Computed values

Pt9Ga2Sn (space group P-3m1) by r2SCAN (remark: doubtful: it includes the strain energy of another functional's geometry) -> enthalpy of formation -0.44 eV per atom